cubic TiBaO3(211) surface (Pm-3m), a half-occupied layer of O termination above BaTiO, from the bulk band edges | r2SCAN meta-GGA | valence band maximum below the vacuum level: 6.08 eV
Zr3SiO8 (I-42m), F on O's site, site 8i at 0.19 0.19 0.16 | r2SCAN with HSE06 band edges (remark: further charges may be stable) | ε(0/1+) − Ev: 4.80 eV | donor ionization energy (0/1+): 0.85 eV
BeAg2SiS4 (I-4), Be vacancy (V_Be), under the most favorable growth conditions for the defect | r2SCAN with HSE06 band edges (remark: further charges may be stable) | energy of formation for net charge +3 with the electron chemical potential at the VBM: 1.70 eV | energy of formation for net charge +2 with the electron chemical potential at the VBM: 1.32 eV | energy of formation for net charge +1 with the electron chemical potential at the VBM: 1.39 eV | energy of formation for net charge 0 with the electron chemical potential at the VBM: 1.89 eV | energy of formation for net charge -2 with the electron chemical potential at the VBM: 3.34 eV
ordered BeSiAs1.5P0.5 (C2), Si-on-Be antisite (Si_Be), under the most favorable growth conditions for the defect | r2SCAN with HSE06 band edges (remark: further charges may be stable) | energy of formation for net charge +2 with the electron chemical potential at the VBM: -0.43 eV | energy of formation for net charge +1 with the electron chemical potential at the VBM: 0.96 eV | energy of formation for net charge 0 with the electron chemical potential at the VBM: 2.39 eV